Computed values

| compound | space group | case | method | remark | result |
|---|---|---|---|---|---|
| monoclinic ZrSe2 (zirconium diselenide) | P21/m, #11 | - | r²SCAN | - | electron Frohlich coupling 0.543; electron polaron binding 16 meV; electron polaron mass 0.46 m_e; mean longitudinal polar phonon 30 meV |
| Mg2Si | Pnma | holes | r2SCAN + spin-orbit coupling | The undoped crystal's own electrons and holes change the coefficient by 10 μV/K or more up to 10²¹ per cm³ at 300 K, up to 10²¹ at 600 K and up to 10²¹ at 900 K, and the second set's often at heavier doping and lower temperature too. Those values hang on the overlap, and on giving electrons and holes the same relaxation time. r2SCAN can close a real gap | highest power factor over relaxation time (300 K) 3.0 ×10¹⁰ W/(m K² s); highest power factor over relaxation time (600 K) 9.8 ×10¹⁰ W/(m K² s); highest power factor over relaxation time (900 K) 16 ×10¹⁰ W/(m K² s) |